Computed values

ZrN in Fm-3m, Sb migration by the interstitial mechanism / RPBE on r²SCAN geometries (remark: not checked against measurements) / 3D migration barrier 2.93 eV / transition-state solution energy of Sb, highest saddle, vs. elemental bulk Sb 14.40 eV / E_int − E_min, with E_int for the true interstitial and E_min for the lowest-energy form, on a host site 2.84 eV / Em for the direct interstitial mechanism, solute never residing on a host site 0.16 eV
monoclinic HfO2 in P2_1/c, W interstitial, spin magnetic moments of 1 and 0 μB in charge states +1 and 0, respectively / DD-r²SCAN (remark: the spin is unsure; such barriers missed their lab check, and real ones can be far lower) / classical electron capture barrier at charge +1 from the configuration coordinate diagram 0.18 eV / Marcus activation energy for electron capture by the defect in charge state +1 0.12 eV
amorphous InGaZnO4 of low density (5.53 g/cm³), O atom (bonded to 2 In and 1 Zn; 3.21 Å from the defect) at an O vacancy with one H 2.2 Å away (charge -1; as H on metal; the missing O was bonded to 2 In and 1 Ga; the metals nearest to the vacant site are In at 1.4 Å, In at 1.9 Å, Ga at 2.9 Å, Zn at 3.0 Å and Ga at 3.1 Å) / LAK on r²SCAN geometries (remark: such values missed their lab check; a learned potential made the glass; it may ionize in a larger cell; metals trap two of the electrons, and in HSE06 such forms are almost never as stable as charge +1) / C_Q(¹⁷O) 4.21 MHz
substitutionally Mo-doped MgZnO2 (Pmc21), Mo_Zn on 3.12% of the Zn sites, 6.6×10²⁰ cm⁻³, ordered alloy, periodic array of neutral dopants, at the undoped r2SCAN lattice, site symmetry 1, no spin-orbit coupling / TASK on r²SCAN geometries (remark: not checked against measurements; another form is close in energy, and other methods may prefer it; its carriers are neither clearly free nor bound) / net magnetisation per impurity atom 3.45 Bohr magnetons / Mo local moment 2.71 Bohr magnetons / moment carried by the atoms neighbouring molybdenum 0.11 Bohr magnetons
diffusive transport of zinc along the Σ3[1-10](111) symmetric tilt GB in rhodium (fcc) / RPBE (remark: the same calculation in r2SCAN missed its lab check) / substitutional zinc energy relative to the most stable zinc state there 0.00 eV / energy of substitutional Zn paired with an Rh-site vacancy, relative to the lowest-energy Zn state there 1.47 eV
Ta4N3 in I4/mmm, Y dopant on a Ta site, vacancy-ordered rock-salt structure, lowest-energy inequivalent site / r2SCAN (remark: not checked against measurements; the ideal crystal is unstable in this method) / dissolution energy of Y with elemental bulk Y and Ta as reference states -0.80 eV
substitutional Mo at a top-layer Si site of the Si/Ti-terminated Ti5Si3(0001) surface / RPBE on rescaled rev-vdW-DF2 geometries (remark: the same calculation in rev-vdW-DF2 missed its lab check on pure metals) / ΔE_sub (Mo from Mo(s), Si to Si(s)) 2.43 eV / segregation energy relative to the equivalent site 5.1 Å below the surface (negative if this site is favored) -0.42 eV
Ru(C6H6)(tmm) adsorbed on Ru(0001) precovered with 3.1 tmm per nm², 1.59 nm² cell, tmm: trimethylenemethane / r²SCAN+rVV10//rev-vdW-DF2 (remark: the same calculation in rev-vdW-DF2 missed its lab check on clean surfaces) / adsorbate binding energy (negative = attractive) -0.64 eV
In-Ga-Zn oxide (amorphous, 1:3:6 metal atomic ratio), O atom (bonded to 1 In, 1 Ga and 2 Zn at 1.92 to 2.23 Å), no defects, quench #5 / HSE06 on r²SCAN geometries (remark: such values missed their lab check; a learned potential made the glass) / C_Q(¹⁷O) 3.22 MHz
clean In0.5Ga0.5As(110), O atom (in OH; bonded to H, and to Ga of the surface; accepting an H bond from O) of reacted H2O2 (split into OH (on As) and OH (on Ga)), at a coverage of 0.69/nm² / r²SCAN on r²SCAN+rVV10 geometries (remark: the alloy is an ordered stand-in; other products may be lower) / atoms-in-molecules (AIM) charge on O in the ground state -1.29 e / net Bader charge of the core-ionized oxygen atom, core-hole charge included -0.83 e / Bader electrons gained by the adsorbate upon core-hole creation (overestimates the charge transfer) 0.32
reaction TiCpCl3* → TiCpCl2* + Cl* on Al-terminated γ-TiAl(110) precovered with 7.3 CH3 per nm², supercell area of 1.37 nm² / optB88-vdW//rev-vdW-DF2 (remark: the same calculation in rev-vdW-DF2 missed its lab check on clean surfaces' barriers; the surface itself rearranges; counts from the reactant's rearranged layer; any barrier to entering the layer is left out) / Ea,app (from the gas-phase reactant) 0.02 eV
molecule of O2 occupying an interstice in an amorphous oxide of In and Ga in the atomic ratio 1:5 / HSE06 (relaxed in HSE06) (remark: a learned potential made the glass; not checked against measurements, and a related check on crystals missed) / site-to-site standard deviation of the 0/-2 thermodynamic transition level (sites beside voids) 0.14 eV / site-to-site standard deviation of the 0/-1 thermodynamic transition level (sites beside voids) 0.30 eV / site-to-site standard deviation of the -1/-2 thermodynamic transition level (sites beside voids) 0.12 eV
initially clean (1-102) facet of α-phase Al2O3 with HBr adsorbed to a surface density of 4.1 × 10¹⁴ molecules/cm², 1.22 nm² supercell / r²SCAN+rVV10 / vacuum-referenced VBM of the slab's upper half -7.96 eV / LUMO level of the upper half of the slab relative to vacuum -2.83 eV
zinc blende AlN with B on 8.33% of the cation sites and Y on 8.33% of the cation sites, stress-free, one quasi-random Al40B4Y4N48 cell / r²SCAN+rVV10 / effective coordination number of N 3.6 / mean bond distance of N to its bonded neighbours 1.864 angstrom
In-Ga-Zn oxide (amorphous, 10:1:1 metal atomic ratio), In atom (with a share of the trapped electrons; neighbours O at 2.17, 2.21, 2.34, 2.51 and 2.58 Å; nearest metal In at 3.06 Å; 2.91 Å from the defect) at interstitial H (charge -1; as a hydroxyl; nearest metals In at 2.3 Å, Zn at 2.4 Å, In at 2.5 Å, In at 2.7 Å and In at 2.9 Å) / r2SCAN (remark: such values missed their lab check, which had only other elements; a learned potential made the glass; it may ionize in a larger cell; metals trap two of the electrons, and in HSE06 such forms are almost never as stable as charge +1; includes a lasting rearrangement of the glass; the sign means little, as η is near 1) / C_Q(¹¹⁵In) -292 MHz / asymmetry ηQ of the quadrupole coupling tensor 0.97
NbSi2 in P6_222, C40-type structure, tensile axis [0001], uniaxial stress state / r2SCAN / energy relative to the unstrained structure at 15% tensile strain 281.9 meV atom⁻¹